DFT results

Ca₂SrP₂O₈ (No. 166) by revTPSS -> calculated E_gap 5.72 eV
NiZn (No. 166) by PBE -> calculated E_gap 0.00 eV